Formula  Space group  System  Method  Result
BaCu2O4  C2/m  temperature: 300  r²SCAN+U  lattice thermal conductivity in its best direction at 300 K by the Boltzmann equation in r2SCAN+U 23.74 W/(m K); mean lattice thermal conductivity with one isotope of each element at 300 K by the Boltzmann equation in r2SCAN+U 9.90 W/(m K); share of the heat-carrying phonons' scattering that is by four-phonon collisions at 300 K by the Boltzmann equation in r2SCAN+U 11.8 %; free path beyond which half of the heat is carried at 300 K by the Boltzmann equation in r2SCAN+U 18.5 nm; lattice thermal conductivity along a at 300 K by the Boltzmann equation in r2SCAN+U 2.08 W/(m K); lattice thermal conductivity along b at 300 K by the Boltzmann equation in r2SCAN+U 23.74 W/(m K)
Ga2Al3  R-3m  -  revTPSS  net magnetic moment 0.0 μB/atom
Ba2AuO3  C2/m  -  HSE06  computed least direct gap 2.85 eV; computed band gap with spin-orbit coupling 2.35 eV
Sr7LaTa6V2O24  R3  -  r2SCAN  ratio of the second-greatest to the greatest of the three principal plasma energies 1; share of sunlight that a flat surface absorbs 71 %; transmittance of daylight through a film 200 nm thick 6 %; plasmonic quality −ε1/ε2 at 555 nm 0.00; reflectance at 555 nm 9 %; contrast of the reflectance between polarisations at 555 nm 4 points
Cd2ZnSe2S  Cmc2_1  -  HSEsol  static dielectric constant 9
CaHfZrN3  P3m1  wavelength: 555, thickness: 200  PBEsol  redness a* -1; yellowness b* -18; chroma C* 18; share of sunlight that a flat surface absorbs 54 %; transmittance of daylight through a film 200 nm thick 9 %; width of the hyperbolic range of photon energy 0.17 eV
Cd2SnTe3  R3m  -  DD-RSH-CAM with spin-orbit coupling  computed excess of the least direct gap over the band gap by DD-RSH-CAM 0.17 eV
Sr6La2Al5Ta3O24  R-3m  -  MPB, on r²SCAN with the gap of HSE06  shortest wavelength at which a waveguide's dispersion is anomalous 576 nm